Simulation summary

At the rev-vdW-DF2 level, the reaction 3 MoCl4(g) + SiCl4(g) + 8 H2(g) → Mo3Si(s) + 16 HCl(g) (remark: this method missed its lab check, putting depositions too far uphill) shows a ΔE_rxn (electronic) of 3.12 eV, a Gibbs free energy change at 200 °C for gaseous reactants and products each at 1 bar of 0.63 eV, a Gibbs free energy change at 300 °C for gaseous reactants and products each at 1 bar of 0.09 eV and a Gibbs free energy change at 400 °C for gaseous reactants and products each at 1 bar of -0.43 eV.
At the optB88-vdW//rev-vdW-DF2 level, the reaction MoBr4(g) + 4/3 NH3(g) → Mo(s) + 2/3 N2(g) + 4 HBr(g) (remark: this method missed its lab check, putting depositions too far uphill) shows a ΔE_rxn (electronic) of 2.20 eV, a Gibbs free energy change at 200 °C for gaseous reactants and products each at 1 bar of 0.41 eV, a Gibbs free energy change at 300 °C for gaseous reactants and products each at 1 bar of 0.13 eV and a Gibbs free energy change at 400 °C for gaseous reactants and products each at 1 bar of -0.14 eV.
According to optB88-vdW//rev-vdW-DF2, the net ALD reaction IrF6(g) + 5/2 SiH3Cl(g) → IrSi(s) + 5/2 HCl(g) + 5/2 H2(g) + 3/2 SiF4(g) (remark: this method missed its lab check, putting depositions too far uphill) has a ΔE_rxn (electronic) of -13.06 eV, a Gibbs free energy change at 200 °C for gaseous reactants and products each at 1 bar of -14.69 eV, a Gibbs free energy change at 300 °C for gaseous reactants and products each at 1 bar of -15.01 eV and a Gibbs free energy change at 400 °C for gaseous reactants and products each at 1 bar of -15.33 eV.
According to RPBE//rev-vdW-DF2, the reaction 3 Al(CH3)3(g) + 1/2 [RhCl3]2(g) + 3/2 H2(g) → Rh(s) + 3 Al(CH3)2Cl(g) + 3 CH4(g) (remark: this method missed its lab check, putting depositions too far uphill) has a ΔE_rxn (electronic) of -7.16 eV, a Gibbs free energy change at 200 °C for gaseous reactants and products each at 1 bar of -7.31 eV, a Gibbs free energy change at 300 °C for gaseous reactants and products each at 1 bar of -7.39 eV and a Gibbs free energy change at 400 °C for gaseous reactants and products each at 1 bar of -7.46 eV.
At the rev-vdW-DF2 level, the reaction Ir(MeCp)(chd)(g) + 9/4 (CH3)3CNH2(g) → Ir(s) + 75/8 C2H4(g) + 9/4 HCN(g) (chd: 1,3-cyclohexadiene) (remark: this method missed its lab check, putting depositions too far uphill) shows a ΔE_rxn (electronic) of 9.87 eV, a Gibbs free energy change at 200 °C for gaseous reactants and products each at 1 bar of 2.27 eV, a Gibbs free energy change at 300 °C for gaseous reactants and products each at 1 bar of 0.87 eV and a Gibbs free energy change at 400 °C for gaseous reactants and products each at 1 bar of -0.52 eV.
According to r²SCAN+rVV10//rev-vdW-DF2, NbSi2(s) formation via NbF5(g) + 13/2 Si2H6(g) → NbSi2(s) + 5/4 SiF4(g) + 39/4 SiH4(g) (remark: this method missed its lab check, putting depositions too far uphill) has a ΔE_rxn (electronic) of -4.78 eV, a Gibbs free energy change at 200 °C for gaseous reactants and products each at 1 bar of -6.15 eV, a Gibbs free energy change at 300 °C for gaseous reactants and products each at 1 bar of -6.41 eV and a Gibbs free energy change at 400 °C for gaseous reactants and products each at 1 bar of -6.64 eV.
According to rev-vdW-DF2, the reaction RuF5(g) + 5/2 H2(g) → Ru(s) + 5 HF(g) (remark: this method missed its lab check, putting depositions too far uphill) has a ΔE_rxn (electronic) of -4.40 eV, a Gibbs free energy change at 200 °C for gaseous reactants and products each at 1 bar of -5.07 eV, a Gibbs free energy change at 300 °C for gaseous reactants and products each at 1 bar of -5.28 eV and a Gibbs free energy change at 400 °C for gaseous reactants and products each at 1 bar of -5.48 eV.
According to rev-vdW-DF2, the reaction Pt(MeCp)(CH3)3(g) + SiH3CH3(g) → PtSi(s) + cyclo[C(CH2)CHCHCHCH](g) + 2 C2H4(g) + 4 H2(g) (remark: this method missed its lab check, putting depositions too far uphill) has a ΔE_rxn (electronic) of 1.02 eV, a Gibbs free energy change at 200 °C for gaseous reactants and products each at 1 bar of -2.52 eV, a Gibbs free energy change at 300 °C for gaseous reactants and products each at 1 bar of -3.12 eV and a Gibbs free energy change at 400 °C for gaseous reactants and products each at 1 bar of -3.72 eV.
At the optB88-vdW//rev-vdW-DF2 level, the reaction TiBr4(g) + 7/3 Al(CH3)3(g) + 7/2 H2(g) → TiAl(s) + 4/3 AlBr3(g) + 7 CH4(g) (remark: this method missed its lab check, putting depositions too far uphill) shows a ΔE_rxn (electronic) of -4.28 eV, a Gibbs free energy change at 200 °C for gaseous reactants and products each at 1 bar of -3.96 eV, a Gibbs free energy change at 300 °C for gaseous reactants and products each at 1 bar of -4.01 eV and a Gibbs free energy change at 400 °C for gaseous reactants and products each at 1 bar of -4.03 eV.
According to RPBE//rev-vdW-DF2, the reaction WOCl4(g) + 10 SiH3Cl(g) → WSi2(s) + 7 SiCl2(g) + SiO(g) + 15 H2(g) (remark: this method missed its lab check, putting depositions too far uphill) has a ΔE_rxn (electronic) of 7.90 eV, a Gibbs free energy change at 200 °C for gaseous reactants and products each at 1 bar of -0.01 eV, a Gibbs free energy change at 300 °C for gaseous reactants and products each at 1 bar of -1.48 eV and a Gibbs free energy change at 400 °C for gaseous reactants and products each at 1 bar of -2.96 eV.
According to optB88-vdW//rev-vdW-DF2, the reaction Ni(EtCp)2(g) + 3 AlH3(N(CH3)3)(g) → NiAl3(s) + 2 cyclo[C(CHCH3)CHCHCHCH](g) + 3 N(CH3)3(g) + 11/2 H2(g) (remark: this method missed its lab check, putting depositions too far uphill) has a ΔE_rxn (electronic) of 0.33 eV, a Gibbs free energy change at 200 °C for gaseous reactants and products each at 1 bar of -4.03 eV, a Gibbs free energy change at 300 °C for gaseous reactants and products each at 1 bar of -4.84 eV and a Gibbs free energy change at 400 °C for gaseous reactants and products each at 1 bar of -5.66 eV.
At the optB88-vdW//rev-vdW-DF2 level, the overall reaction TiF4(g) + 2 Si2H6(g) = TiSi2(s) + 2 SiF2(g) + 6 H2(g) (remark: this method missed its lab check, putting depositions too far uphill) shows a ΔE_rxn (electronic) of 1.64 eV, a Gibbs free energy change at 200 °C for gaseous reactants and products each at 1 bar of -1.32 eV, a Gibbs free energy change at 300 °C for gaseous reactants and products each at 1 bar of -1.87 eV and a Gibbs free energy change at 400 °C for gaseous reactants and products each at 1 bar of -2.43 eV.